DFT results

[HSE06 ΔSCF on r²SCAN+rVV10 geometries] silanol-terminated SiO2 (α-cristobalite, (101) face) with 4.9 single ≡Si–OH sites per nm², Cl atom (in Cl2HHfO2; bonded to Hf; one of 2 alike) of the adsorbed product of the step O-HfCl3* + H2O2 → O-HfCl2(OOH)* + HCl (earlier: HfCl4 binds at O-H and loses Cl as HCl), surface coverage 0.61 nm⁻² (remark: its lab check passed, but had no case like this; the product may have lower forms): Cl 2p3/2 core-electron binding energy (CEBE) from the adsorbate-free substrate's vacuum level on a scale anchored to one measured line = 204.85 eV
[RPBE ΔSCF on r²SCAN+rVV10 geometries] bare Ru(0001), Cl atom (in Cl2Si; bonded to Si) of reacted Si2Cl6 (split into ClSi (on Ru), 3 × Cl (on Ru) and Cl2Si (on Ru)), coverage 0.99 per nm² (remark: its lab check passed, but had no case like this; other products may be lower): Cl 2p3/2 BE (vs. EF, one-point calibration to experiment) = 199.05 eV